Simulation summary

When a C dangling bond (backed by three Si) with added H near the interface of SiO2 on the polar faces of 4H-SiC (model 2) (0.9 Å into the 4H-SiC from interface 2, the C face, (000-1), of 4H-SiC against SiO2) is calculated with DFT-HSE06 (remark: one site in one model; a lower structure may be missing; this method missed its lab check), the ΔE_rxn of passivation by atom exchange with molecular H₂ (< 0 if exothermic, mid-gap Fermi level in 4H-SiC) is -2.26 eV.
When the reaction O-TiCl3* + O → O-TiOCl2* + Cl (ligand's substitution by a radical; following O-H* + TiCl4 → O-TiCl3* + HCl; the grafted Ti is bonded to one O and one OH of the surface) on OH-terminated anatase TiO₂(001) with 4.7 terminal OH groups per nm² (A = 1.28 nm² per surface cell) is calculated with r²SCAN+rVV10, the zero-point correction to ΔE_rxn, from the separated reactants to the separated products is 0.03 eV.
When Sn-doped GaSb (F-43m, 5.5×10²⁰ cm⁻³, 3.12% of Sb sites substituted) (periodically arranged neutral impurities, cell dimensions from r2SCAN+rVV10 for the undoped crystal, no spin-orbit interaction) is calculated with TASK on r²SCAN geometries (remark: the same calculation in HSE06 missed its lab check), the calculated band-gap change ΔEg for jellium hole doping of the pure host to the same carrier concentration is 0.001 eV, the shift of the absorption edge to higher energy in the dopant-free host with the same number of holes in jellium is 0.505 eV, the m*_opt (undoped host + jellium, same hole concentration) is 0.307 m_0 and the unscreened ħω_p (undoped host, same hole concentration in jellium) is 1.57 eV.
When the reaction Cu(dmap)2(g) + [AlCl3]2(g) + 3 H2(g) → CuAl2(s) + Hdmap(g) + CH3N(CH3)CH2C(CH3)O(g) + 6 HCl(g) (Hdmap: 1-dimethylamino-2-propanol, dmap: 1-dimethylamino-2-propoxide) is calculated with RPBE//rev-vdW-DF2 (remark: this method missed its lab check, putting depositions too far uphill), the ΔE_rxn (electronic) is 5.14 eV, the Gibbs reaction energy at 200 °C, all gases at 1 bar each is 2.55 eV, the Gibbs reaction energy at 300 °C, all gases at 1 bar each is 2.03 eV and the Gibbs reaction energy at 400 °C, all gases at 1 bar each is 1.51 eV.
We ran transition-state theory on r²SCAN+rVV10 on the reaction Si-H* + SiH3(NSi2H6) → Si-NSi2H6* + SiH4 (ligand's swap with surface hydrogen) on H-terminated Si(100)-(2×1) with one H per dimer atom (in-plane supercell area of 1.18 nm²) (remark: not checked against measurements) and found that its log10 k for the surface reaction of the adsorbed reactant (k in s⁻¹, 300 °C) is -3.9 and its log10 k for the surface reaction of the adsorbed reactant (k in s⁻¹, 400 °C) is -1.7.
We ran DFT-r2SCAN on Ta migration by the vacancy mechanism in RuTi (space group Pm-3m) (on Ti's site, paired with a vacancy of Ti, rich limits set by the pure elements or spontaneous vacancies, ignoring other compounds) (remark: this method missed its lab check; diffusion in real samples may be far faster) and found that its activation energy of diffusion with equilibrium vacancies, Ru-rich is 5.40 eV and its activation energy of diffusion with equilibrium vacancies, Ti-rich is 7.10 eV.
We ran DFT-HSE06 on a S substitutional on P adjacent to a vacancy on the In sublattice in ZB indium phosphide (lowest-energy configuration for each charge state) (remark: the spin is unsure; it may have changed its form) and found that its Ev-referenced 0/-1 charge-state transition energy at -2% biaxial strain in the (001) plane, most favourable orientation is 0.306 eV.
When an O atom (bonded to 2 Ga and 1 Zn at 1.81 to 1.97 Å) in a-Ga-Zn-O (cation ratio Ga:Zn = 1:1) (melt-quench model no. 5, without defects) is calculated with DFT-r2SCAN (remark: such values missed their lab check; a learned potential made the glass), the electric quadrupole coupling constant C_Q of the O-17 nucleus is 3.98 MHz and the electric field gradient asymmetry parameter is 0.37.
When an O atom (neighbours Ga at 1.98 Å (which has 5 O), Zn at 2.02 Å (6 O), In at 2.22 Å (5 O), In at 2.30 Å (6 O)) in amorphous indium gallium zinc oxide with an atomic ratio of In:Ga:Zn = 2:1:3 (pristine structure from quench run 3, 1 eV line broadening, absolute energy scale set by the measured peak of ZnO) is calculated with r²SCAN with a full core hole (remark: such values missed their lab check; a learned potential made the glass), the oxygen K-edge photoabsorption onset (defined by σ reaching 0.25 Mb) is 531.69 eV, the O K-edge absorption centroid position in the 528–548 eV window is 538.50 eV, the O K-edge XAS peak position (1st of 3 peaks) is 533.1 eV, the energy of the 2nd of 3 peaks in the O K-edge XANES is 535.3 eV and the O K-edge photoabsorption peak location (no. 3 of 3) is 539.3 eV.
We ran HSE06 on r²SCAN+rVV10 geometries on Gd-doped m-HfO₂ (P21/c), 12.5 cat% Gd, with 3.12% compensating O vacancies (Hf₂₈Gd₄O₆₂ SQS supercell, one configuration, matched to the polar phase's (001) plane at +2% biaxial strain, own lowest-energy orientation) (remark: not checked against measurements) and found that its film energy relative to the polar orthorhombic phase (Pca2_1) film is -59.7 meV per formula unit.
When one H2O molecule in non-crystalline SiCN hydrogenated to 21 at.% H (cell formula Si₄₆N₃₂C₂₆H₂₈) (at one cell's bottleneck, in a ring of 8 Si, 4 C and 4 N atoms, centred 1.68 Å from the nearest atom of the undisturbed glass, closest contact H to N 1.52 Å) is calculated with transition-state theory on r²SCAN+rVV10 (remark: not checked against measurements; the glass is a bond-switching model; may hold only below about 10^1 Pa; for the intact gas, which may also react with the glass; uncertain by an order of magnitude or more; a real film may be far more permeable), the log10 permeability coefficient (mol m⁻¹ s⁻¹ Pa⁻¹) for that cell at 25 °C, dilute gas is -27.1.
When an O atom (bonded to 1 In and 3 Ga; to 3 Ga without the defect; 3.34 Å from the defect) at interstitial H (charge -1; as a hydroxyl; nearest metals Ga at 2.4 Å, Ga at 2.6 Å, In at 2.6 Å, Ga at 2.7 Å and In at 3.0 Å) in a-In-Ga-O (cation ratio In:Ga = 1:2) is calculated with LAK on r²SCAN geometries (remark: such values missed their lab check; a learned potential made the glass; metals trap two of the electrons, and in HSE06 such forms are almost never as stable as charge +1), the electric quadrupole coupling constant C_Q of the O-17 nucleus is 4.33 MHz.
We ran HSE06-D3(BJ)//r²SCAN+rVV10 on the etch step (*Ge)SiH2Cl + HCl(g) → *GeH + SiH2Cl2(g) (HCl breaking the last Si-Ge back bond) on Ge(111) with a monolayer of H (one on each outermost Ge atom) (simulation cell of 1.25 nm²) (remark: its k-points omit Γ, so the gap may be too wide) and found that its calculated electronic gap of the starting thin slab model, counting surface states is 1.82 eV, its vacuum-aligned HOMO level of the starting slab is -5.01 eV, its slab LUMO energy vs. vacuum before the reaction step is -3.19 eV, its calculated gap between the highest occupied and lowest unoccupied levels of the thin slab at the TS, including surface states is 1.82 eV, its calculated thin-slab band gap including surface states after the reaction step and removal of any gaseous product is 1.82 eV and its highest occupied energy level of the slab relative to vacuum after the reaction step and removal of any gaseous product is -4.87 eV.
When interstitial C in zircon-type hafnium silicate (most stable configuration on the diffusion path) is calculated with DFT-PBEsol (remark: a rival form or path lies close; not checked against measurements), the relaxation volume at charge +4, Fermi level at the top of the valence band is 9.6 Å3 and the ΔV_rel (q = +4, EF = EC) is 24.2 Å3.
We ran DFT-HSE06 on an Au substitutional on Ti in tetragonal STO (charge -2, spin 1/2, about C1 symmetry, nucleus: Ti with 6 O at 1.81 to 2.03 Å, 3.92 Å from the atom with the most spin) (remark: hardly checked against measurements for such a metal; this charge is never the stable one; some of the distortion may be the host's own) and found that its ⁴⁷Ti isotropic hyperfine coupling constant is -7.71 MHz and its dipolar hyperfine constant T for ⁴⁷Ti (A∥ = a_iso + 2T) is -1.15 MHz.
We ran DFT-r2SCAN on Mn at a Si site of the [001] Σ5 (310) symmetric tilt grain boundary in C1 (CaF2-type) CoSi₂ (Γ = 1/0.89 atoms/nm²) (remark: not checked against measurements; the fracture surfaces are metastable; the host has moments that may be an artifact) and found that its Rice-Wang strengthening energy per solute atom (positive = strengthening, negative = embrittling), solute left at its as-cleaved site is -0.13 eV, its change in the Griffith work of interfacial separation due to the solute (solute left at the site where cleavage finds it) is -0.02 J/m² and its energy to transfer the solute from a substitutional site in bulk CoSi₂ to the free-surface site where cleavage leaves it is -1.11 eV.
We ran HSE06 on r²SCAN geometries on Se substituting for N at an a-type threading edge dislocation (TED) in aluminum nitride (space group P6₃mc) (Burgers vector 1/3⟨11-20⟩, line along [0001], glide plane (1-100), core structure: 4 ring, one defect per 10.0 Å of line) (remark: the same calculation in r2SCAN missed its lab check in Si; the clean core has a lower form, which was corrected for; the core shifts or is rebuilt, so it depends on the defects' spacing) and found that its binding energy to the dislocation in charge state +1 (positive = attractive) is 3.38 eV and its binding energy to the dislocation in charge state 0 (positive = attractive) is 5.31 eV.
When an intermediate in the gas-phase ligand-exchange reaction RhHCl₂ + BH₃ → RhH₂Cl + BH₂Cl (triplet, with both the old and the new bonds, off the path) is calculated with PBE0-D3(BJ)//ωB97X-D3(BJ) (remark: not checked against measurements), the enthalpy change from the free reactants at 298 K is -141.8 kJ/mol.
We ran DFT-HSE06 on Ta on Si's site in zinc-blende SiGe (space group F-43m) (an ordered alloy, charge 0, spin 1/2, about D2d symmetry, nucleus: Si with 4 Ge at 2.40 Å, 3.95 Å from the atom with the most spin, mean of 4 alike) (remark: the isotropic part lacks core polarization) and found that its A_iso(²⁹Si) is -1.28 MHz and its silicon-29 dipolar hyperfine coupling constant (A∥ − A_iso)/2 is 0.25 MHz.
When β-Si3N4(0001) with 6.0 OH and 6.0 NH per nm², after adsorbing 2.7 HCl per nm² (1.50 nm² cell) is calculated with r²SCAN+rVV10 (remark: a rebuilt layer, which a real surface needn't reach; the starting surface has a lower form), the mean Bader charge before the modification, lifted surface N bonded to 3 H of the added atoms is -2.01 e and the mean Bader charge of lifted surface N bonded to 3 H from the added atoms, after modification is -1.13 e.
We ran RPBE at r²SCAN's lattice on a P substitutional on Si adjacent to interstitial N in 4H-silicon carbide (4H polytype, charge +1, C1 symmetry, local vibrational mode: the 2nd highest of 4, mainly a stretch of C-P) and found that its vibrational frequency in the harmonic approximation is 1013 cm-1.
When B+Gd co-substituted AlN in the zinc blende structure (cation site fractions: B 8.33%, Gd 8.33%) (cell and ions relaxed to zero stress, single Al₄₀B₄Gd₄N₄₈ SQS cell) is calculated with HSE06 on r²SCAN+rVV10 geometries (remark: this method missed its lab check; 4f levels left out), the calculated energy gap (counting any defect levels) is 3.93 eV.
When the reaction O-SiH2(NHtBu)* + iPrOH → O-SiH2(OiPr)* + tBuNH2 (co-reactant's ligand exchange; following O-H* + SiH2(NHtBu)2 → O-SiH2(NHtBu)* + tBuNH2; the grafted Si is bonded to one O of the surface) on (101) surface of α-cristobalite SiO₂ with 4.9 Q³ silanols per nm² (in-plane supercell area of 1.63 nm²) is calculated with transition-state theory on HSE06-D3(BJ)//r²SCAN+rVV10 (remark: r2SCAN+rVV10 missed its lab check on barriers; a higher saddle may lie on the way), the log10 k for the surface reaction of the adsorbed reactant (k in s⁻¹, 100 °C) is 1.3, the log10 k for the surface reaction of the adsorbed reactant (k in s⁻¹, 200 °C) is 3.6, the log10 k for the surface reaction of the adsorbed reactant (k in s⁻¹, 300 °C) is 5.0 and the log10 k for the surface reaction of the adsorbed reactant (k in s⁻¹, 400 °C) is 6.1.
We ran DFT-r2SCAN on a F substitutional on As in ZB gallium arsenide (charge +2, C2v symmetry, atom: the defect's F, with 2 Ga as neighbours) and found that its ωE (stiffest axis, all other atoms clamped) is 222 cm-1, its Einstein wavenumber along the intermediate principal axis (all other atoms fixed) is 205 cm-1, its ν̃_E (softest axis, all other atoms fixed) is 157 cm-1 and its Einstein frequency along the stiffest axis (all other atoms fixed, 64-site supercell, single k-point) is 226 cm-1.
When the vapor-phase conversion of WH₃(O)Cl and SiH₄ into WH₄(O) and SiH₃Cl by exchange of ligands is calculated with CCSD(T)//ωB97X-D3(BJ) (remark: not checked against measurements), the enthalpy of reaction at 298 K is 113.1 kJ/mol.
When a C atom (bonded to 3 H and C) of intact adsorbed EtNH2 on OH-terminated amorphous Al₂O₃ (7.2 OH nm⁻²) (at a coverage of 0.90/nm²) is calculated with HSE06 ΔSCF on r²SCAN+rVV10 geometries (remark: one small patch, and a learned potential made the glass; the surface is metastable, as it has a lower form), the C 1s core-level binding energy (CLBE, from the surface's pre-adsorption vacuum level, aligned to one measured peak) is 291.09 eV.
When the NCO⁻ + NbF₄ fragmentation channel in DEA to gaseous NbF₄(NCO) is calculated with CCSD(T)//ωB97X-D3(BJ) (remark: not checked against measurements), the thermodynamic threshold energy at 0 K is 0.30 eV.
We ran HISS on an O vacancy near the interface of nitrided SiO2 on Si0.75Ge0.25(110) strained to Si (in a-SiO₂, 0.6 Å from interface 1, site bonded to 2 Si, EF at the Si₀.₇₅Ge₀.₂₅ VBM, referenced to molecular O₂) (remark: one site in one model; not checked against measurements) and found that its defect formation energy E_f for q = 0 is 4.57 eV.
When a substitutional Se impurity in carbon (space group Fd3̄m) (total magnetic moment 0 μB for q = 0 and 1 μB for q = -1, metastable configuration at q = 0) is calculated with DD-r²SCAN (remark: such values missed their lab check), the emission FWHM at 0 K for hole capture in charge state -1 is 0.33 eV.
When Si₃Ge in the P-4m2 structure with 1.04% substitution of Si by P (dopant density 3.8×10²⁰ cm⁻³) (ordered alloy, q = 0 dopants in a periodic supercell, 4 Si first neighbours, undoped-host r2SCAN lattice parameters, -42m site symmetry, scalar-relativistic) is calculated with HSE06 on r²SCAN geometries (remark: this method missed its lab check; another form is close in energy, and other methods may prefer it; the sampled k-points may miss some valleys), the Fermi energy measured from the top of the valence band is 1.194 eV, the electron optical effective mass is 0.417 m_0 and the plasma energy Ep without background dielectric screening is 1.12 eV.
When the reaction Ru(cymene)(tmm)* → Ru(cymene)* + tmm* on Ru(0001) precovered with 5.0 H per nm² (1.59 nm² cell, cymene: p-cymene, tmm: trimethylenemethane) is calculated with r²SCAN+rVV10//rev-vdW-DF2 (remark: the same calculation in rev-vdW-DF2 missed its lab check on clean surfaces' barriers; the search may have missed a lower arrangement of the layer; DFT didn't follow the whole path), the activation energy from the adsorbed reactant is 1.02 eV.
When the reaction Fe(OCH3)* + CH3OH(g) → Fe(OCH3)2* + H* (on O) at a top Fe atom (originally bonded to 5 O) on bare (011̄2) surface of α-Fe₂O₃ (surface area of 1.35 nm² per cell) is calculated with HSE06-D3(BJ)//r²SCAN+rVV10 (remark: not checked against measurements), the ΔE of ligand uptake is -0.71 eV.